Relaxed structures from a DFT study of interstitial Ni at the P core of the Lomer edge dislocation in GaP (F-43m)

They can include metastable forms and reference structures, such as a clean host or a free molecule. Learned potentials proposed many of the starting structures, and made any amorphous part.

The defect in the dipole's cell (Ga280NiP280, charge -3, net moment 1 μB), relaxed in r2SCAN:
561
Lattice="19.1433 -19.3605 -1.9294 19.1434 19.3605 1.9258 0 0 15.4207" pbc="T T T"
Ga 19.206 -17.285 0.004
P 21.222 -15.906 0.002
P 17.449 -15.798 0.021
Ga 19.666 -11.761 0.001
Ga 23.5 -11.795 0.005
Ga 15.896 -11.707 -0.013
Ga 12.139 -11.561 -0.026
P 17.807 -10.356 -0.005
P 21.598 -10.38 0.004
P 25.491 -10.446 0.011
P 10.206 -10.289 -0.011
P 14.065 -10.292 -0.01
Ga 8.294 -6.438 -0.005
Ga 12.11 -6.438 -0.007
Ga 15.855 -6.332 -0.004
Ga 19.569 -6.235 0.001
Ga 23.425 -6.213 0.013
Ga 27.348 -6.132 0.045
Ga 31.282 -6.089 0.004
P 10.202 -5.175 -0.003
P 6.463 -5.04 -0.002
P 13.942 -5.041 -0.003
P 17.632 -4.853 -0.002
P 21.432 -4.836 0.002
P 25.303 -4.781 0.01
P 33.345 -4.764 0.013
P 29.271 -4.685 0.034
Ga 8.999 -1.204 -0.001
Ga 11.414 -1.205 -0.001
Ga 5.361 -0.796 0.002
Ga 15.055 -0.796 0.001
Ga 1.545 -0.706 0.003
Ga 18.879 -0.716 0.004
Ga 22.71 -0.663 0.012
Ga 36.005 -0.657 -0.001
Ga 26.595 -0.503 0.015
Ga 32.297 -0.112 0.121
Ga 30.95 2.149 1.515
P 31.626 -1.855 1.849
P 18.807 -18.641 1.923
Ga 17.615 -14.473 1.943
Ga 21.413 -14.542 1.931
P 23.42 -13.192 1.933
P 19.57 -13.115 1.936
P 15.8 -13.044 1.901
Ga 10.204 -8.999 1.914
Ga 14.055 -8.999 1.914
Ga 17.81 -9.016 1.921
Ga 21.594 -8.995 1.932
Ga 25.476 -9.023 1.948
Ga 29.344 -9.008 1.94
P 8.274 -7.727 1.922
P 12.133 -7.726 1.92
P 15.931 -7.646 1.922
P 19.672 -7.604 1.928
P 23.516 -7.615 1.939
Ga 10.204 -3.896 1.925
Ga 6.58 -3.733 1.927
Ga 13.829 -3.733 1.926
Ga 17.445 -3.495 1.927
Ga 21.26 -3.459 1.931
Ga 25.21 -3.365 1.93
Ga 33.473 -3.333 1.934
Ga 29.383 -3.14 1.888
P 8.451 -2.44 1.927
P 11.959 -2.441 1.928
P 4.932 -2.135 1.927
P 15.477 -2.136 1.927
P 19.253 -2.07 1.927
P 23.101 -2.035 1.927
P 35.59 -2.023 1.915
P 27.1 -1.919 1.904
Ga 7.875 1.836 1.933
Ga 12.54 1.835 1.932
Ga 3.916 2.023 1.933
Ga 16.501 2.018 1.933
Ga 20.353 2.068 1.935
Ga 24.134 2.132 1.932
Ga 27.665 2.524 1.861
P 10.209 2.996 1.935
P 6.015 3.34 1.933
P 14.403 3.338 1.933
P 18.34 3.449 1.933
P 22.153 3.502 1.935
P 32.824 3.642 1.867
P 25.74 3.762 1.933
P 29.442 3.939 1.856
Ga 8.271 7.434 1.938
Ga 12.139 7.436 1.937
Ga 16.053 7.567 1.934
Ga 19.893 7.588 1.93
Ga 23.65 7.668 1.923
Ga 27.42 7.797 1.91
P 10.203 8.9 1.941
P 14.059 8.92 1.937
P 17.959 8.974 1.932
P 21.739 9.011 1.926
P 25.492 9.065 1.921
Ga 23.69 13.03 1.924
Ga 19.965 13.135 1.928
Ga 16.096 13.164 1.936
P 18.1 14.536 1.924
P 21.912 14.508 1.926
P 27.391 -7.571 1.96
Ga 34.621 2.238 1.968
P 17.377 -15.859 3.847
Ga 15.886 -11.708 3.823
Ga 12.136 -11.559 3.826
P 17.802 -10.359 3.843
P 10.206 -10.288 3.841
P 14.06 -10.291 3.84
Ga 12.113 -6.439 3.849
P 29.351 -4.623 3.843
Ga 35.867 -0.655 3.841
Ga 26.784 -0.585 3.84
Ga 31.885 -0.602 3.836
P 34.063 0.804 3.829
P 28.229 1.268 3.83
P 30.461 1.273 3.786
Ga 32.998 4.998 3.768
Ga 25.652 5.069 3.849
Ga 29.378 5.235 3.754
P 27.453 6.498 3.822
P 31.27 6.521 3.825
Ga 25.495 10.36 3.847
Ga 19.174 -17.296 3.851
P 21.198 -15.915 3.854
Ga 19.67 -11.754 3.855
Ga 23.499 -11.798 3.863
P 25.49 -10.452 3.872
P 21.601 -10.377 3.86
Ga 8.296 -6.439 3.851
Ga 15.86 -6.332 3.851
Ga 19.581 -6.233 3.855
Ga 23.448 -6.203 3.861
Ga 27.39 -6.097 3.868
Ga 31.313 -6.092 3.863
P 10.204 -5.176 3.853
P 6.464 -5.042 3.854
P 13.946 -5.042 3.853
P 17.641 -4.854 3.854
P 21.452 -4.836 3.858
P 25.343 -4.768 3.861
P 33.357 -4.766 3.855
Ga 8.995 -1.2 3.855
Ga 11.415 -1.2 3.855
Ga 5.332 -0.796 3.856
Ga 15.076 -0.797 3.856
Ga 1.478 -0.712 3.853
Ga 18.928 -0.717 3.856
Ga 22.817 -0.67 3.852
P 7.435 0.514 3.857
P 12.976 0.514 3.857
P 3.537 0.669 3.856
P 16.874 0.666 3.857
P 20.745 0.713 3.856
P 24.633 0.782 3.851
Ga 10.208 4.466 3.863
Ga 6.164 4.725 3.862
Ga 14.251 4.724 3.862
Ga 18.144 4.815 3.861
Ga 21.96 4.853 3.861
P 8.254 5.984 3.865
P 12.162 5.985 3.864
P 16.137 6.169 3.862
P 20.001 6.224 3.861
P 23.717 6.355 3.858
Ga 21.735 10.35 3.854
Ga 14.061 10.36 3.864
Ga 17.955 10.365 3.86
P 23.619 11.713 3.852
P 12.133 11.821 3.865
P 16.03 11.752 3.862
P 19.873 11.762 3.856
Ga 18.285 15.913 3.854
Ga 22.105 15.867 3.855
P 20.3 17.296 3.85
Ga 30.994 2.516 5.719
P 32.929 3.746 5.749
Ga 27.429 7.789 5.748
P 18.801 -18.643 5.78
Ga 17.608 -14.487 5.757
Ga 21.41 -14.546 5.779
P 23.418 -13.196 5.786
P 19.564 -13.124 5.771
P 15.831 -13.009 5.763
Ga 10.206 -9.004 5.773
Ga 14.057 -9.004 5.772
Ga 17.811 -9.019 5.772
Ga 21.603 -8.988 5.784
Ga 25.492 -9.007 5.793
Ga 29.352 -9.007 5.795
P 8.277 -7.73 5.778
P 12.134 -7.73 5.776
P 15.932 -7.648 5.777
P 19.676 -7.604 5.78
P 23.529 -7.606 5.789
P 27.418 -7.544 5.798
Ga 10.205 -3.896 5.78
Ga 6.577 -3.731 5.781
Ga 13.832 -3.732 5.78
Ga 17.456 -3.494 5.781
Ga 21.28 -3.456 5.784
Ga 25.228 -3.369 5.788
Ga 33.475 -3.371 5.786
Ga 29.361 -3.226 5.796
P 8.45 -2.44 5.782
P 11.96 -2.44 5.782
P 4.924 -2.137 5.783
P 15.486 -2.137 5.782
P 19.27 -2.071 5.783
P 23.132 -2.036 5.784
P 35.562 -2.028 5.775
P 27.149 -1.932 5.786
P 31.557 -1.934 5.796
Ga 7.865 1.833 5.786
Ga 12.548 1.834 5.786
Ga 3.895 2.016 5.784
Ga 16.518 2.014 5.785
Ga 20.38 2.058 5.784
Ga 24.174 2.105 5.78
Ga 34.528 2.111 5.758
Ga 27.717 2.534 5.759
P 10.208 2.993 5.788
P 6.002 3.336 5.787
P 14.413 3.335 5.787
P 18.36 3.443 5.786
P 22.185 3.487 5.784
P 25.768 3.745 5.777
P 29.361 4.09 5.753
Ga 8.274 7.433 5.794
Ga 12.142 7.435 5.793
Ga 16.054 7.568 5.789
Ga 19.895 7.588 5.787
Ga 23.652 7.671 5.784
P 10.207 8.9 5.796
P 14.06 8.921 5.792
P 17.961 8.974 5.788
P 21.74 9.013 5.784
P 25.499 9.059 5.768
Ga 23.692 13.028 5.781
Ga 19.966 13.134 5.783
Ga 16.104 13.16 5.79
P 18.098 14.532 5.782
P 21.912 14.506 5.782
Ga 19.196 -17.289 7.702
P 21.213 -15.91 7.707
P 17.425 -15.82 7.683
Ga 19.669 -11.761 7.698
Ga 23.504 -11.794 7.711
Ga 15.9 -11.699 7.7
Ga 12.14 -11.555 7.709
P 17.811 -10.353 7.701
P 21.6 -10.381 7.705
P 25.497 -10.444 7.718
P 10.208 -10.287 7.704
P 14.066 -10.29 7.702
Ga 8.296 -6.44 7.706
Ga 12.114 -6.44 7.704
Ga 15.862 -6.333 7.705
Ga 19.583 -6.233 7.708
Ga 23.45 -6.202 7.715
Ga 27.386 -6.106 7.732
Ga 31.318 -6.102 7.729
P 10.205 -5.177 7.707
P 6.464 -5.042 7.707
P 13.947 -5.042 7.706
P 17.643 -4.854 7.708
P 21.455 -4.834 7.712
P 25.348 -4.766 7.72
P 33.354 -4.764 7.723
P 29.353 -4.636 7.749
Ga 8.995 -1.199 7.708
Ga 11.416 -1.199 7.709
Ga 5.329 -0.796 7.711
Ga 15.081 -0.797 7.71
Ga 1.474 -0.714 7.71
Ga 18.937 -0.718 7.711
Ga 22.83 -0.674 7.713
Ga 35.868 -0.666 7.707
Ga 26.796 -0.584 7.718
Ga 31.913 -0.583 7.729
P 7.433 0.513 7.712
P 12.98 0.512 7.712
P 3.533 0.667 7.712
P 16.881 0.664 7.712
P 20.757 0.711 7.712
P 24.65 0.779 7.715
P 34.064 0.801 7.702
P 28.243 1.28 7.712
P 30.48 1.288 7.691
Ga 10.21 4.464 7.716
Ga 6.164 4.723 7.714
Ga 14.255 4.723 7.715
Ga 18.151 4.812 7.713
Ga 21.971 4.845 7.71
Ga 25.672 5.052 7.71
Ga 33.036 5.064 7.678
Ga 29.353 5.319 7.693
P 8.255 5.983 7.719
P 12.164 5.984 7.719
P 16.141 6.168 7.716
P 20.01 6.218 7.711
P 23.731 6.342 7.709
P 27.425 6.54 7.697
P 31.278 6.546 7.692
Ga 25.504 10.35 7.702
Ga 14.066 10.357 7.72
Ga 17.957 10.365 7.716
Ga 21.735 10.353 7.71
P 23.626 11.706 7.706
P 12.139 11.82 7.723
P 16.032 11.751 7.718
P 19.873 11.764 7.711
Ga 18.27 15.913 7.708
Ga 22.095 15.869 7.708
P 20.283 17.293 7.708
P 18.848 -18.629 9.634
Ga 17.625 -14.47 9.618
Ga 21.421 -14.54 9.633
P 23.426 -13.19 9.638
P 19.578 -13.114 9.626
P 15.829 -13.017 9.628
Ga 10.206 -9.002 9.634
Ga 14.058 -9.002 9.632
Ga 17.812 -9.019 9.631
Ga 21.596 -8.998 9.634
Ga 25.486 -9.011 9.646
P 8.276 -7.729 9.633
P 12.135 -7.729 9.632
P 15.933 -7.648 9.632
P 19.674 -7.605 9.633
P 23.519 -7.615 9.637
Ga 10.205 -3.896 9.634
Ga 6.578 -3.732 9.635
Ga 13.832 -3.733 9.633
Ga 17.453 -3.495 9.636
Ga 21.273 -3.457 9.641
P 8.451 -2.44 9.635
P 11.96 -2.441 9.635
P 4.927 -2.136 9.639
P 15.484 -2.137 9.637
P 19.266 -2.07 9.639
P 23.125 -2.035 9.645
P 35.574 -2.024 9.643
Ga 7.871 1.834 9.639
Ga 12.548 1.834 9.639
Ga 3.907 2.018 9.637
Ga 16.516 2.015 9.638
Ga 20.378 2.061 9.639
Ga 24.171 2.112 9.645
Ga 34.602 2.182 9.588
Ga 31.012 2.543 9.646
P 10.21 2.993 9.642
P 6.01 3.337 9.64
P 14.413 3.335 9.641
P 18.358 3.444 9.64
P 22.184 3.49 9.638
P 25.779 3.738 9.641
P 32.951 3.766 9.61
P 29.362 4.098 9.632
Ga 8.275 7.435 9.646
Ga 12.142 7.436 9.647
Ga 16.054 7.568 9.644
Ga 19.897 7.585 9.638
Ga 23.652 7.669 9.633
Ga 27.426 7.797 9.643
P 14.059 8.923 9.65
P 17.963 8.972 9.641
P 21.741 9.011 9.634
P 25.496 9.063 9.635
Ga 23.692 13.028 9.632
Ga 19.966 13.135 9.638
Ga 16.106 13.16 9.645
P 18.096 14.534 9.639
P 21.911 14.506 9.635
Ga 29.346 -9.004 9.653
P 27.406 -7.546 9.66
Ga 25.216 -3.371 9.653
Ga 33.478 -3.358 9.652
Ga 29.348 -3.201 9.701
P 27.137 -1.931 9.656
P 31.578 -1.907 9.684
Ga 27.732 2.524 9.679
P 10.208 8.904 9.652
P 17.457 -15.802 11.546
Ga 32.128 -0.439 11.52
P 34.206 0.907 11.51
Ga 19.22 -17.281 11.561
P 21.232 -15.903 11.563
Ga 19.669 -11.761 11.561
Ga 23.503 -11.795 11.568
Ga 15.899 -11.704 11.56
Ga 12.142 -11.562 11.568
P 17.81 -10.355 11.56
P 21.6 -10.38 11.565
P 25.493 -10.445 11.573
P 10.208 -10.29 11.56
P 14.067 -10.291 11.559
Ga 8.295 -6.439 11.56
Ga 12.111 -6.439 11.559
Ga 15.857 -6.334 11.559
Ga 19.571 -6.238 11.561
Ga 23.428 -6.215 11.563
Ga 27.37 -6.094 11.59
Ga 31.282 -6.075 11.607
P 10.203 -5.177 11.561
P 6.463 -5.042 11.562
P 13.943 -5.042 11.56
P 17.634 -4.855 11.563
P 21.435 -4.839 11.566
P 25.306 -4.775 11.578
P 33.35 -4.767 11.578
Ga 8.998 -1.201 11.562
Ga 11.416 -1.201 11.562
Ga 5.345 -0.796 11.565
Ga 15.072 -0.796 11.564
Ga 1.508 -0.708 11.565
Ga 18.919 -0.715 11.565
Ga 22.802 -0.664 11.57
Ga 26.763 -0.584 11.594
Ga 35.93 -0.638 11.557
P 7.443 0.516 11.567
P 12.974 0.515 11.566
P 3.556 0.673 11.566
P 16.869 0.668 11.566
P 20.736 0.716 11.567
P 24.624 0.788 11.572
P 28.279 1.232 11.585
P 30.524 1.287 11.561
Ga 10.21 4.466 11.569
Ga 6.169 4.726 11.568
Ga 14.252 4.723 11.569
Ga 18.146 4.814 11.566
Ga 21.964 4.851 11.565
Ga 33.036 5.037 11.576
Ga 25.658 5.065 11.565
Ga 29.375 5.265 11.617
P 8.257 5.985 11.572
P 12.163 5.985 11.572
P 16.138 6.168 11.569
P 20.003 6.221 11.565
P 23.721 6.351 11.558
P 27.445 6.513 11.57
P 31.281 6.53 11.56
Ga 21.736 10.349 11.562
Ga 14.06 10.363 11.581
Ga 17.956 10.363 11.568
Ga 25.496 10.359 11.561
P 23.62 11.712 11.561
P 12.13 11.831 11.596
P 16.031 11.751 11.571
P 19.873 11.761 11.564
Ga 18.276 15.912 11.568
Ga 22.099 15.867 11.563
P 20.29 17.294 11.566
P 29.3 -4.6 11.653
P 18.897 -18.628 13.492
Ga 17.617 -14.473 13.492
Ga 21.42 -14.54 13.494
P 23.425 -13.19 13.496
P 19.575 -13.117 13.492
P 15.818 -13.028 13.484
Ga 10.204 -9 13.485
Ga 14.058 -9 13.485
Ga 17.811 -9.018 13.489
Ga 21.594 -8.995 13.494
Ga 25.481 -9.011 13.502
Ga 29.338 -9.008 13.506
P 8.274 -7.727 13.488
P 12.134 -7.727 13.487
P 15.933 -7.646 13.488
P 19.672 -7.603 13.492
P 23.516 -7.611 13.499
P 27.399 -7.551 13.513
Ga 10.203 -3.897 13.489
Ga 6.585 -3.734 13.49
Ga 13.822 -3.735 13.488
Ga 17.421 -3.497 13.49
Ga 21.197 -3.464 13.493
Ga 25.034 -3.382 13.504
Ga 33.594 -3.379 13.507
P 8.453 -2.439 13.49
P 11.955 -2.441 13.49
P 4.943 -2.133 13.494
P 15.463 -2.134 13.493
P 19.217 -2.066 13.496
P 23.007 -2.03 13.503
P 35.658 -2.01 13.487
P 26.84 -1.931 13.536
Ga 7.879 1.836 13.495
Ga 12.541 1.835 13.494
Ga 3.924 2.023 13.493
Ga 16.504 2.018 13.493
Ga 20.359 2.068 13.492
Ga 24.149 2.13 13.498
Ga 34.628 2.233 13.465
Ga 27.704 2.504 13.542
P 10.211 2.996 13.497
P 6.02 3.341 13.496
P 14.405 3.337 13.496
P 18.343 3.448 13.494
P 22.162 3.499 13.492
P 25.766 3.749 13.476
P 32.889 3.708 13.479
P 29.433 3.981 13.51
Ga 8.273 7.434 13.501
Ga 12.14 7.435 13.501
Ga 16.053 7.567 13.498
Ga 19.894 7.587 13.494
Ga 23.65 7.669 13.489
Ga 27.421 7.799 13.491
P 10.204 8.901 13.505
P 14.059 8.919 13.503
P 17.96 8.974 13.497
P 21.739 9.012 13.491
P 25.492 9.066 13.488
Ga 23.691 13.028 13.488
Ga 19.967 13.132 13.491
Ga 16.102 13.158 13.498
P 18.102 14.532 13.495
P 21.912 14.506 13.491
Ga 28.97 -3.146 13.618
P 32.219 -1.504 13.594
Ga 31.023 2.278 13.733
P 30.108 -1.185 13.953
Ni 30.19 0.673 15.226
P 7.452 0.518 15.423
P 12.964 0.516 15.423
P 3.579 0.676 15.423
P 16.845 0.67 15.424
P 20.678 0.722 15.426
P 24.487 0.794 15.432
P 34.397 0.969 15.449
P 28.094 1.213 15.427
Ga 10.209 4.466 15.427
Ga 6.168 4.726 15.426
Ga 14.249 4.724 15.425
Ga 18.143 4.815 15.424
Ga 21.959 4.853 15.421
Ga 33.034 5.009 15.408
Ga 25.657 5.055 15.41
Ga 29.352 5.252 15.406
P 8.256 5.986 15.429
P 12.161 5.986 15.429
P 16.135 6.169 15.426
P 19.999 6.223 15.423
P 23.72 6.348 15.416
P 27.437 6.513 15.411
P 31.274 6.511 15.408
Ga 14.062 10.358 15.43
Ga 17.953 10.366 15.425
Ga 21.734 10.35 15.419
Ga 25.495 10.359 15.415
P 23.619 11.713 15.417
P 12.129 11.813 15.438
P 16.027 11.753 15.428
P 19.872 11.763 15.421
Ga 18.332 15.918 15.417
Ga 22.123 15.866 15.418
P 20.331 17.302 15.421
